{"formula": "Y4CTe2", "sg": "C2/m, monoclinic", "xc": "HSE06", "remark": "doubtful: the average over energy may be far from the value at the Fermi level itself, and can even change the other way", "D(E) averaged from about 0.2 eV below to about 0.2 eV above E_F [states/eV per atom]": 0.358}
{"formula": "AgIn3(11-20)", "sg": "P-6m2, hexagonal", "case": "9.7 Å thick", "xc": "r2SCAN+D3(BJ)", "remark": "doubtful", "D(E) averaged from about 0.2 eV below to about 0.2 eV above E_F [states/eV per atom]": 0.288}
{"formula": "Ti3Ga", "case": "(111) slab, ~9 Å thick, outermost Ga replaced by Zn", "xc": "WC", "D(E) averaged from about 0.2 eV below to about 0.2 eV above E_F [states/eV per atom]": 1.186, "spin polarisation in the vicinity of the Fermi level [%]": 3.08, "maximum site-projected spin moment [μ_B]": 0.169}
{"formula": "Sc4PtCu2Al(11-20)", "sg": "R-3m, rhombohedral", "case": "6.9 Å thick", "xc": "PBEsol", "D(E) averaged from about 0.2 eV below to about 0.2 eV above E_F [states/eV per atom]": 0.933}
{"formula": "Ti2Pt3Zn2", "sg": "R-3m", "case": "(0001) surface, 13.2 Å film", "xc": "optPBE-vdW", "D(E) averaged from about 0.2 eV below to about 0.2 eV above E_F [states/eV per atom]": 0.505}
{"formula": "Ti2W2C3(001)", "sg": "C2/m, monoclinic", "case": "15.4 Å thick", "xc": "HISS", "D(E) averaged from about 0.2 eV below to about 0.2 eV above E_F [states/eV per atom]": 0.273}
{"formula": "Pt5Cu6Zn", "sg": "Immm", "case": "(001) surface, 17.1 Å film", "xc": "PBEsol", "D(E) averaged from about 0.2 eV below to about 0.2 eV above E_F [states/eV per atom]": 0.520}
{"formula": "BaCu2Si", "sg": "P63/mmc, hexagonal", "xc": "HSE06", "D(E) averaged from about 0.2 eV below to about 0.2 eV above E_F [states/eV per atom]": 0.311}
{"formula": "Sc5Ru4Pt", "sg": "P4/mmm", "case": "(101) surface, 9.4 Å film", "xc": "HSEsol", "D(E) averaged from about 0.2 eV below to about 0.2 eV above E_F [states/eV per atom]": 0.574}
{"formula": "CrGe2(001)", "sg": "Pnma, orthorhombic", "case": "4.1 Å thick", "xc": "HSE06", "D(E) averaged from about 0.2 eV below to about 0.2 eV above E_F [states/eV per atom]": 0.482, "spin polarisation in the vicinity of the Fermi level [%]": -6.65, "maximum site-projected spin moment [μ_B]": 3.523}
{"formula": "WMo(100)", "sg": "P4/nmm, tetragonal", "case": "11.1 Å thick", "xc": "HSE06", "remark": "doubtful", "D(E) averaged from about 0.2 eV below to about 0.2 eV above E_F [states/eV per atom]": 0.541}
{"formula": "Zr2RhNi6(001)", "sg": "C2/m, monoclinic", "case": "6.0 Å thick", "xc": "LDA", "D(E) averaged from about 0.2 eV below to about 0.2 eV above E_F [states/eV per atom]": 1.661}
{"formula": "silver(II,III) oxide(010)", "sg": "P21/c, monoclinic", "case": "9.2 Å thick", "xc": "LDA", "D(E) averaged from about 0.2 eV below to about 0.2 eV above E_F [states/eV per atom]": 0.599}
{"formula": "Y3ScIn4(110)", "sg": "P4/mmm, tetragonal", "case": "7.7 Å thick", "xc": "r2SCAN", "D(E) averaged from about 0.2 eV below to about 0.2 eV above E_F [states/eV per atom]": 1.035}
{"formula": "DyCuAs2", "sg": "P4/nmm, tetragonal", "xc": "PBEsol", "remark": "doubtful: the run may have ended in a false, metastable or unconverged electronic or spin state", "D(E) averaged from about 0.2 eV below to about 0.2 eV above E_F [states/eV per atom]": 2.469, "spin polarisation in the vicinity of the Fermi level [%]": -86.91}
{"formula": "LiRuO3", "sg": "Pnma", "case": "(001) surface, 7.5 Å film", "xc": "r2SCAN", "D(E) averaged from about 0.2 eV below to about 0.2 eV above E_F [states/eV per atom]": 0.329}